Calculated properties

We ran r²SCAN+rVV10 on the etch step CF4(g) → CF3 (on 1 Ag) + F (on 3 Ag) (CF4 breaking its C-F bond) on (111)-oriented silver with a clean surface (1.15 nm² cell) and found that its fluorine-carbon distance in the transition-state geometry, for the bond that breaks is 2.04 Å and its lower bound on the magnitude of the transition-state imaginary frequency is 335 cm^-1.

We ran TASK on r²SCAN geometries on R3m-structured InGaZnO$_{4}$ with 4.9×10²⁰ Sb atoms per cubic centimeter in place of 4% of its Zn atoms (crystal with Ga and Zn in separate layers, periodic array of neutral dopants, at the undoped r2SCAN lattice, site symmetry m, no spin-orbit coupling) (remark: not checked against measurements) and found that its shift of the lowest split CBM level upon doping is -1.427 eV, its spectral weight (split conduction band edge, lowest level) is 14 %, its ΔE$_{C}$ on doping, 2nd-lowest sublevel of the split edge is 0.132 eV and its unfolding weight of the second CBM sublevel in order of increasing energy is 86 %.

When a Ge vacancy near the interface of SiO2 on relaxed Si0.25Ge0.75(001) (6.1 Å into the Si0.25Ge0.75 from interface 2, at a site bonded to 3 Ge + 1 Si) is calculated with DFT-HSE06 (remark: one site in one model; a nearby site is lower; a lower state of another sort isn't counted; this method missed its lab check), the defect effective U parameter centered on charge state -1 is 0.43 eV, the defect effective U parameter centered on charge state -2 is 0.19 eV and the defect effective U parameter centered on charge state -3 is 0.30 eV.

We ran DFT-r2SCAN on a Zn atom (bonded to 4 O; 3.88 Å from the defect) at an O vacancy with one H 4.2 Å away (charge -1; as H on metal; the missing O was bonded to 1 Ga and 3 Zn; the metals nearest to the vacant site are Zn at 1.4 Å, Zn at 1.4 Å, Zn at 1.6 Å, Zn at 3.4 Å and Zn at 3.4 Å) in amorphous mixed oxide of indium, gallium and zinc in the atomic proportions 1:3:6 (remark: such values missed their lab check; a learned potential made the glass; metals trap two of the electrons, and in HSE06 such forms are almost never as stable as charge +1) and found that its nuclear quadrupole coupling constant C_Q of ⁶⁷Zn is 19.1 MHz and its EFG tensor asymmetry is 0.35.

When a Ge dangling bond (backed by two Si and one Ge) near the interface of SiO2 on relaxed Si0.5Ge0.5(001) (0.5 Å into the Si0.5Ge0.5 from interface 2, total charge 0, reaction: Ge• + H2O → Ge-OH + H) is calculated with HISS (remark: one path at one site in one model; the released atom ends up bonded, not free; not checked against measurements), the E$_{a}$ (forward) is 1.41 eV, the reverse barrier is 1.08 eV and the energy difference between final and initial states, E$_{f}$ − E$_{i}$ is 0.33 eV.

When a Ba-for-Hf substitution paired with interstitial H in monoclinic HfO$_{2}$ (P2$_{1}$/c) (net spin 1 μB at charge -2 and 0 μB at charge -3) is calculated with DFT-HSE06 (remark: one charge is never the lowest (negative U); the host also self-traps holes; from an extrapolated curve; such barriers missed their lab check, and real ones can be far lower), the classical barrier for hole capture at charge state -3 (configuration-coordinate diagram) is 0.43 eV.

We ran rev-vdW-DF2//r²SCAN+rVV10 on the ligand transfer F* + B(CH3)3 → CH3* + BF(CH3)2, which hands CH3 to the added Zr atom (originally bonded to 6 F) on (100) surface of β-ZrF$_{4}$ with one ZrF$_{4}$ unit added (1.54 nm² cell) (remark: not checked against measurements) and found that its energy of adsorption before the reaction step (negative if bound) is -0.20 eV, its E$_{rxn}$, isolated reactants to isolated products is 0.88 eV, its ΔE$_{rxn}$ (separated reactants → adsorbed products, before desorption) is 0.34 eV and its energy change on desorption of the gaseous product is 0.54 eV.

We ran r²SCAN on r²SCAN+rVV10 geometries on a surface Si atom (bonded to 3 N, and to N of the adsorbate; 0.4 Å above the adsorbate-free surface's top heavy atom; one of 2 alike) beside intact adsorbed Hf(NMe2)4 on clean β-Si$_{3}$N$_{4}$(10$\bar{1}$0) slab (coverage 0.76 per nm²) (remark: at best metastable, as a reacted form is lower; a bond of the surface opens) and found that its Bader effective charge of silicon in the ground state is 3.07 e and its q$_{Bader}$(Si) with the core hole (hole charge included) is 3.01 e.

We ran DFT-r2SCAN on Ca on Zr's site next to Ge on Zr's site in monoclinic ZrO2 (P21/c) (charge -2) (remark: such values missed their lab check) and found that its initial-state shift in O 1s core-electron binding energy (ΔCEBE) from its perfect-crystal value, for a single atom 0.9 Å from the defect center is -0.65 eV, its initial-state shift in O 1s core-electron binding energy (ΔCEBE) from its perfect-crystal value, for a single atom 2.2 Å from the defect center is -0.09 eV, its initial-state shift in O 1s core-electron binding energy (ΔCEBE) from its perfect-crystal value, for a single atom 2.4 Å from the defect center is -0.08 eV, its initial-state shift in O 1s core-electron binding energy (ΔCEBE) from its perfect-crystal value, for a single atom 2.5 Å from the defect center is -0.68 eV, its initial-state ΔBE(O 1s) w.r.t. perfect crystal (one atom at r = 3.1 Å from defect center, 3rd highest value of 3 site types at this r) is -0.88 eV and its O 1s BE shift vs. defect-free bulk in the initial-state approximation (single atom 3.1 Å from the defect centre, 2nd highest in value of 3 environments at this distance) is -0.54 eV.

When the reaction Si-N + H2 → Si-H + H-N of one molecule with one Si-N bond in hydrogenated amorphous silicon carbonitride (SiCN:H) with 21% H (modelled as Si46N32C26H28) (at one 1.84 Å bond picked for a low product, with the attacked Si bonded to 1 N and 3 C, and the leaving N to 3 Si at angles of 84° and 132° to the bond, before the molecule comes) is calculated with r²SCAN+rVV10 (remark: the glass is a bond-switching model), the partial charge of the attacked silicon from Bader analysis is 2.76 e and the AIM charge on the departing nitrogen atom is -2.22 e.

When gaseous Pd(PF3) (name: (trifluorophosphine)palladium) is calculated with binary-encounter-Bethe (BEB) theory on G0W0 levels//ωB97X-D3(BJ) (remark: not checked against measurements), the total ionization cross section at an incident electron energy of 10 eV is 0.286 Å², the total ionization cross section at an incident electron energy of 12 eV is 1.17 Å², the total ionization cross section at an incident electron energy of 15 eV is 2.45 Å², the total ionization cross section at an incident electron energy of 20 eV is 4.70 Å², the total ionization cross section at an incident electron energy of 30 eV is 8.36 Å² and the total ionization cross section at an incident electron energy of 50 eV is 11.7 Å².

When a freestanding 0.38-nm-thick (111)-oriented thin film of cubic TaN (Fm$\bar{3}$m) (3 atomic layers, both faces Ta-terminated, 300 K, current along [10-1]) is calculated with PBEsol + non-self-consistent spin-orbit coupling on rescaled r²SCAN geometries (remark: not checked against measurements), the ballistic conductance per unit width is 5.25 G₀/nm, the specific ballistic conductance G$_{b}$/A is 1.07 ×10¹⁵ S/m², the area-normalized ballistic conductance relative to bulk is 0.682 and the σ/σ$_{bulk}$ (same constant τ) is 0.427.

When a single Al adatom on Al(111) with a 3:1 Al:Ag mixed surface layer is calculated with DFT-PBEsol (remark: not checked against measurements; the added element's arrangement is assumed), the lowest hopping diffusion barrier is 0.168 eV and the E$_{a}$ (exchange mechanism, adatom with surface atom) is 0.432 eV.

When the band of the rock of CH3 bonded to C (mixed with the rock of CH3 bonded to N; C-C stretch of CH3 bonded to C; the highest in wavenumber of 3 such; 5 modes per cell) at the reacting site after the step Hf(NEtMe)4 → Hf(NEtMe)3* + NEtMe* on clean p(2×2)-reconstructed Ge(100) surface with asymmetric dimers (1.3 nm² cell) is calculated with r²SCAN+rVV10 (remark: the product may have lower forms), the harmonic vibrational frequency of the band's lowest mode is 1056 cm^-1, the position of the band's highest-lying mode in the harmonic approximation is 1092 cm^-1, the harmonic wavenumber ν̃ probed by a surface-normal electric field is 1072 cm^-1 and the infrared absorption wavenumber (harmonic approx., in-plane field) is 1063 cm^-1.

When the reaction Al(CH3)3(g) → Al(CH3)2* + CH3* (dissociative adsorption; Al(CH3)2 goes to the N rest atom and CH3 to the Al adatom) at an adatom and the nearest rest atom (bare Al and bare N) on clean AlN(000$\bar{1}$) surface with aluminum adatoms in a (2×2) arrangement (1.00 nm² cell) is calculated with r²SCAN+rVV10 (remark: this method missed its lab check on barriers), the activation energy with respect to the adsorbed reactant is 0.07 eV and the transition state energy with respect to the isolated reactants is -3.49 eV.

We ran G0W0@ωB97X-D3(BJ)//ωB97X-D3(BJ) on gaseous EtSH (name: ethanethiol) (remark: not checked against measurements) and found that its ionisation energy of occupied level 8, counted from the highest, degenerate levels grouped is 20.2 eV, its ionisation energy of occupied level 9, counted from the highest, degenerate levels grouped is 22.5 eV and its ionisation energy of occupied level 10, counted from the highest, degenerate levels grouped is 25.4 eV.